DFT results

PBEsol run on AgTlTe (P6̄m2) finished: Debye characteristic temperature from elastic data = 129.5 K
PBEsol run on TiCoAgCu (P4mm), at 4 GPa finished: ρ0λ within the basal plane = 9.517 10⁻¹⁶ Ω m², c-axis resistivity–mean free path product = 20.75 10⁻¹⁶ Ω m²